Simulation summary

Crystal & Case & Theory & Remark & Result \\
\hline
missing As atom with added Cl near the Al$_{2}$O$_{3}$-on-As-terminated-In$_{0.5}$Ga$_{0.5}$As(001) interface & 1.1 Å into the In$_{0.5}$Ga$_{0.5}$As from its upper (001) interface with Al$_{2}$O$_{3}$, arsenic-terminated (interface 1) & TASK & one site in one model; a metastable level in HSE06; the same calculation in HSE06 missed its lab check & thermodynamic charge-state transition energy (+2/+1) from the valence band top of In$_{0.5}$Ga$_{0.5}$As 0.72 eV \\
an In vacancy near the interface of pseudomorphic In0.5Ga0.5As on InP(001) & 8.1 Å into the In0.5Ga0.5As from interface 1, at a site bonded to 4 As & r2SCAN & one site in one model; a metastable level in HSE06; the defect moves or rebonds away from this site; the same calculation in HSE06 missed its lab check & thermodynamic charge-state transition energy (+3/+2) from the valence band top of In$_{0.5}$Ga$_{0.5}$As 0.01 eV \\